{"formula": "KWSbO6", "sg": "Ima2", "xc": "r²SCAN", "κph,a (300 K, r2SCAN BTE) [W/m·K]": 2.67, "b-axis lattice thermal conductivity at 300 K from the Boltzmann transport equation with r2SCAN [W/m·K]": 2.37, "κL along c at 300 K (r2SCAN-BTE) [W/m·K]": 1.81, "phonon mean free path at 50% cumulative lattice thermal conductivity at 300 K (BTE, r2SCAN) [nm]": 10.0, "r2SCAN-BTE orientationally averaged lattice thermal conductivity at 300 K in the isotopically pure limit [W/m·K]": 2.29, "proportion of heat-carrying phonon scattering due to four-phonon interactions in an r2SCAN BTE calculation at 300 K [%]": 15.5}
{"formula": "ZnSb2O6", "sg": "P42/mnm", "xc": "r²SCAN", "κph,a (300 K, r2SCAN BTE) [W/m·K]": 18.99, "b-axis lattice thermal conductivity at 300 K from the Boltzmann transport equation with r2SCAN [W/m·K]": 18.99, "κL along c at 300 K (r2SCAN-BTE) [W/m·K]": 19.87, "phonon mean free path at 50% cumulative lattice thermal conductivity at 300 K (BTE, r2SCAN) [nm]": 69.2, "r2SCAN-BTE orientationally averaged lattice thermal conductivity at 300 K in the isotopically pure limit [W/m·K]": 19.80, "proportion of heat-carrying phonon scattering due to four-phonon interactions in an r2SCAN BTE calculation at 300 K [%]": 5.9}